In-Ga-Zn oxide (amorphous, 2:1:2 metal atomic ratio), In atom (bonded to 6 O; 3.59 Å from the defect) at an O vacancy holding two H (charge +2; as one H on metal and a hydroxyl; the missing O was bonded to 1 In, 1 Ga and 2 Zn; nearest metals Zn at 1.8 Å, Zn at 2.0 Å, Ga at 2.2 Å, In at 2.9 Å and Zn at 3.3 Å) / r²SCAN (remark: such values missed their lab check, which had only other elements; a learned potential made the glass; the sign means little, as η is near 1) / indium-115 quadrupolar coupling C_Q: 135 MHz / η_Q: 0.92
InGaZnO4 (amorphous, low density, 5.53 g/cm³), In atom (bonded to 5 O at 2.03 to 2.16 Å), quenched structure 8, no defects / HSE06 on r²SCAN geometries (remark: such values missed their lab check, which had only other elements; a learned potential made the glass; the sign means little, as η is near 1) / indium-115 quadrupolar coupling C_Q: -208 MHz
In-Ga-Zn oxide (amorphous, 4:2:3 metal atomic ratio), In atom (bonded to 4 O; to 5 O without the defect; 2.93 Å from the defect) at an O vacancy holding one H (charge +1; as H on metal; the missing O was bonded to 2 In and 1 Ga; nearest metals Ga at 1.6 Å, In at 2.1 Å, In at 2.9 Å, In at 3.1 Å and Ga at 3.2 Å) / r²SCAN (remark: such values missed their lab check, which had only other elements; a learned potential made the glass) / indium-115 quadrupolar coupling C_Q: 254 MHz / η_Q: 0.46
In2O3 in the amorphous state, In atom (bonded to 5 O at 2.02 to 2.21 Å), quenched structure 1, no defects / HSE06 on r²SCAN geometries (remark: such values missed their lab check, which had only other elements; a learned potential made the glass) / indium-115 quadrupolar coupling C_Q: 210 MHz
amorphous oxide of In and Zn in the atomic ratio 2:1, In atom (bonded to 5 O; 3.97 Å from the defect) at an O vacancy (charge 0; the missing O was bonded to 3 In; nearest metals In at 1.7 Å, In at 1.8 Å, In at 2.8 Å, In at 3.3 Å and In at 3.7 Å) / r²SCAN (remark: such values missed their lab check, which had only other elements; a learned potential made the glass; the sign means little, as η is near 1) / indium-115 quadrupolar coupling C_Q: 205 MHz / η_Q: 0.97
amorphous oxide of In and Ga in the atomic ratio 1:1, In atom (bonded to 6 O at 2.13 to 2.45 Å), quenched structure 1, no defects / r²SCAN with semicore states (remark: such values missed their lab check, which had only other elements; a learned potential made the glass) / indium-115 quadrupolar coupling C_Q: 143 MHz
amorphous In-Ga-Zn oxide (In:Ga:Zn = 5:1:3), In atom (bonded to 5 O; 2.98 Å from the defect) at an O vacancy holding one H (charge +1; as H on metal; the missing O was bonded to 1 Ga and 2 Zn; nearest metals Ga at 1.9 Å, Zn at 2.0 Å, Zn at 2.3 Å, In at 3.0 Å and Ga at 3.4 Å) / r²SCAN (remark: such values missed their lab check, which had only other elements; a learned potential made the glass) / indium-115 quadrupolar coupling C_Q: 271 MHz / η_Q: 0.48
amorphous oxide of In and Zn in the atomic ratio 5:1, In atom (bonded to 5 O; 3.73 Å from the defect) at interstitial H (charge +1; as a hydroxyl; nearest metals In at 2.5 Å, In at 2.7 Å, In at 2.8 Å, In at 2.8 Å and In at 2.9 Å) / HSE06 on r²SCAN geometries (remark: such values missed their lab check, which had only other elements; a learned potential made the glass) / indium-115 quadrupolar coupling C_Q: 314 MHz
In-Ga-Zn oxide (amorphous, 3:1:1 metal atomic ratio), In atom (bonded to 4 O; 3.79 Å from the defect) at interstitial H (charge -1; as a hydroxyl; nearest metals In at 2.6 Å, In at 2.6 Å, In at 3.2 Å, Ga at 3.3 Å and Zn at 3.7 Å) / HSE06 on r²SCAN geometries (remark: such values missed their lab check, which had only other elements; a learned potential made the glass; metals trap two of the electrons, and in HSE06 such forms are almost never as stable as charge +1) / indium-115 quadrupolar coupling C_Q: 212 MHz
In-Ga-Zn oxide (amorphous, 10:1:1 metal atomic ratio), In atom (bonded to 5 O at 2.06 to 2.13 Å), quenched structure 1, no defects / HSE06 on r²SCAN geometries (remark: such values missed their lab check, which had only other elements; a learned potential made the glass) / indium-115 quadrupolar coupling C_Q: 266 MHz
In-Ga-Zn oxide (amorphous, 4:1:1 metal atomic ratio), In atom (bonded to 5 O at 2.10 to 2.29 Å), quenched structure 4, no defects / LAK on r²SCAN geometries (remark: such values missed their lab check, which had only other elements; a learned potential made the glass) / indium-115 quadrupolar coupling C_Q: 220 MHz
amorphous In-Ga-Zn oxide (In:Ga:Zn = 3:2:1), In atom (bonded to 5 O; 3.81 Å from the defect) at an O vacancy holding one H (charge -1; as H on metal; the missing O was bonded to 3 In and 1 Ga; nearest metals Ga at 2.0 Å, In at 2.3 Å, In at 2.3 Å, In at 2.8 Å and Zn at 3.5 Å) / HSE06 on r²SCAN geometries (remark: such values missed their lab check, which had only other elements; a learned potential made the glass; it may ionize in a larger cell; metals trap two of the electrons, and in HSE06 such forms are almost never as stable as charge +1; includes a lasting rearrangement of the glass) / indium-115 quadrupolar coupling C_Q: -240 MHz
In-Ga-Zn oxide (amorphous, 1:1:4 metal atomic ratio), In atom (bonded to 5 O; to 6 O without the defect; 3.31 Å from the defect) at interstitial H (charge -1; as H on metal; nearest metals Zn at 1.6 Å, Zn at 1.8 Å, In at 2.9 Å, Zn at 3.0 Å and In at 3.3 Å) / r²SCAN (remark: such values missed their lab check, which had only other elements; a learned potential made the glass; usually not the lowest form at this charge) / indium-115 quadrupolar coupling C_Q: 250 MHz / η_Q: 0.87
In-Ga-Zn oxide (amorphous, 2:1:1 metal atomic ratio), In atom (bonded to 5 O at 2.02 to 2.22 Å), quenched structure 6, no defects / HSE06 on r²SCAN geometries (remark: such values missed their lab check, which had only other elements; a learned potential made the glass) / indium-115 quadrupolar coupling C_Q: 328 MHz
amorphous oxide of In and Ga in the atomic ratio 3:1, In atom (bonded to 5 O at 2.08 to 2.18 Å), quenched structure 4, no defects / r²SCAN with semicore states (remark: such values missed their lab check, which had only other elements; a learned potential made the glass) / indium-115 quadrupolar coupling C_Q: 216 MHz
In-Ga-Zn oxide (amorphous, 1:1:2 metal atomic ratio), In atom (bonded to 5 O; 2.77 Å from the defect) at interstitial H (charge +1; as a hydroxyl; nearest metals Zn at 2.2 Å, Zn at 2.5 Å, In at 2.6 Å, In at 2.8 Å and In at 2.8 Å) / LAK on r²SCAN geometries (remark: such values missed their lab check, which had only other elements; a learned potential made the glass) / indium-115 quadrupolar coupling C_Q: -287 MHz